{"compound": "SrWN3", "space_group": "#12", "method": "r2SCAN with spin–orbit coupling", "valence spin splitting [meV]": 0.00, "valence spin splitting coefficient α [eV Å]": 0.00, "conduction spin splitting [meV]": 0.00, "conduction spin splitting coefficient α [eV Å]": 0.00}
{"compound": "Hg2SiTe4", "space_group": "I-42m", "method": "r2SCAN with spin–orbit coupling", "valence spin splitting [meV]": 0.00, "valence spin splitting coefficient α [eV Å]": 0.07, "conduction spin splitting [meV]": 0.00, "conduction spin splitting coefficient α [eV Å]": 0.10}